First-principles data

## aluminum nitride, N vacancy (V_N), lowest-energy configuration for each charge state
HSE06 results
remark: the spin is unsure; not checked against measurements
change in formation energy at a hydrostatic volume change of -1.5% (charge -1, Fermi level at the valence band top): 21 meV
change in formation energy at a hydrostatic volume change of +1.5% (charge -1, Fermi level at the valence band top): -32 meV
change in formation energy at -2% biaxial strain in the (001) plane (charge -1, Fermi level at the valence band top): 3 meV
change in formation energy at +2% biaxial strain in the (001) plane (charge -1, Fermi level at the valence band top): -250 meV
change in formation energy at -1% strain under uniaxial stress along [100] in the most favourable orientation (charge -1, Fermi level at the valence band top): -31 meV
change in formation energy at +1% strain under uniaxial stress along [100] in the most favourable orientation (charge -1, Fermi level at the valence band top): -68 meV

## pair of neutral Ir and Tl atoms in vacuum, lowest-energy electronic solution found, vs. two non-interacting atoms
scalar-relativistic PBE0 results
remark: not checked against measurements; lacks spin-orbit coupling, which matters here
interaction energy (2 Å apart): 1.905 eV
interaction energy (2.2 Å apart): -0.999 eV
interaction energy (2.4 Å apart): -2.228 eV

## a-InGaZnO4 cooled at a rate of 3 × 10¹² K/s, In atom (bonded to 5 O at 2.05 to 2.22 Å), quenched, defect-free, sample ID 5
r2SCAN results
remark: such values missed their lab check, which had only other elements; a learned potential made the glass
quadrupole coupling C_Q of ¹¹⁵In: 411 MHz
field-gradient asymmetry η: 0.34

## amorphous SiO2 surface with an OH density of 4.1 nm⁻², reaction O-[C3H9Si]* + HfCp(OMe)3 → O-Hf(C5H5)(OMe)2* + [C3H9Si]OMe (HfCp(OMe)3 = (cyclopentadienyl)trimethoxohafnium) at a full inhibitor layer of (dimethylamino)trimethylsilane (bound by SiMe3(NMe2) + H* → SiC3H9* + C2H7N; 2.8 per nm²), less one molecule per cell,, 1.45 nm² surface unit cell
rev-vdW-DF2//r2SCAN+rVV10 results
remark: not checked against measurements; one patch of a glass that a learned potential made; the separated products may be too high; the slab has a lower form
reaction energy (from the separated reactants to the separated products): 0.00 eV

## gas-phase dissociation GaMe(OSiMe3) → GaMe + OSiMe3
B2GP-PLYP-D3(BJ)//ωB97X-D3(BJ) results
remark: not checked against measurements
bond dissociation energy at 0 K: 3.24 eV

## gaseous GaMe(OSiMe3), name: methyl(trimethylsiloxo)gallium
ωB97X-D3(BJ) results
Hirshfeld charge on the Ga atom: 0.40 e
Hirshfeld charge on the methyl ligand: -0.11 e
Hirshfeld charge on the trimethylsiloxo ligand: -0.30 e
Hirshfeld spin population on the Ga atom: 0.68
Hirshfeld spin population on the methyl ligand: 0.20
Hirshfeld spin population on the trimethylsiloxo ligand: 0.11

## Pt/1T-PtS2 monolayer with one upper-face S monovacancy (one Pt atom, no substrate)
r2SCAN+rVV10 results
remark: not checked against measurements
barrier to pass through the sheet from where it lands (from above): 3.85 eV
barrier to pass through the sheet from where it lands (from below): 1.89 eV

## an extra Rh atom in amorphous Ti42C17N41, relaxed from the largest voids, mean over sites
RPBE on r2SCAN geometries results
remark: the same calculation in r2SCAN missed its lab check; a learned potential made the glass; single hops understate the barrier to diffusion
barrier of the easiest single hop: 0.98 eV
solution energy at the easiest hop's saddle (against bulk Rh): 1.44 eV

## zinc oxide (P63mc, #186), 1/3[1-100](0001) slip, glide set, 2% biaxial tensile strain in the slip plane
HSE06 on r2SCAN geometries results
remark: not checked against measurements
unstable stacking fault energy (relaxed only along the normal): 942 mJ/m²
fault energy after the whole slip (relaxed only along the normal): 117 mJ/m²

## gaseous Ta(SiMe3)F4
PBE0-D3(BJ) results
Ta-Si distance (centre to ligand): 2.653 Å
shortest Ta-F distance (centre to ligand): 1.852 Å
longest Ta-F distance (centre to ligand): 1.874 Å
intrinsic atomic orbital charge on the central Ta: 1.84 e
Bader charge on the central Ta: 2.54 e

## acid attack by aqueous H3O⁺ on the silicon nitride model cluster Si(NH2)3-N(SiH3)2 with hydrolysis of its Si–N bond, associative attack at 1 molar etchant, with 3 more water molecules included explicitly
ωB97M-V/SMD//B3LYP-D4 results
remark: this method missed its lab check; the change with temperature is unreliable; probably overstates the barrier, as another protonated group would leave first; ωB97M-V's Si-N barriers are far below those from measured etch rates
Gibbs energy barrier at 80 °C (largest rise from the reactants or any minimum reached first): 82.0 kJ/mol
log10 of the Eyring rate per bond in s⁻¹ (80 °C, 1 mol/L of etchant): 0.7
Gibbs energy barrier at 160 °C (largest rise from the reactants or any minimum reached first): 84.8 kJ/mol
log10 of the Eyring rate per bond in s⁻¹ (160 °C, 1 mol/L of etchant): 2.7

## clean (010)-oriented NiSi surface (Pnma convention, b shorter than a and c), surface Si atom (bonded to 4 Ni and Si, and to O of the adsorbate; 0.2 Å above the adsorbate-free surface's top heavy atom) beside intact adsorbed N2O, adsorbed at a surface density of 0.89 × 10¹⁴ per cm²
r2SCAN+rVV10 results
remark: the thin slab distorts; the surface is metastable, as it has a lower form; at best metastable, as a reacted form is lower; a bond of the surface opens
shortest bond length Si-Ni: 2.31 Å
longest bond length Si-Ni: 2.55 Å
bond length Si-Si: 2.47 Å
bond length Si-O (to the adsorbate): 1.73 Å